Compound	Symmetry	Method	Elastic tensor component C33 [GPa]	Elastic tensor component C44 [GPa]	Maximum zone-centre vibrational frequency of the computational cell [cm⁻¹]	ν_VRH	Isotropic aggregate VP [km s⁻¹]	Shear sound speed (polycrystalline) [km s⁻¹]
Sc3Zn4Sn2	P-62m, hexagonal	DFT-PBEsol	141.7	73.87	253.4	0.251	4.961	2.860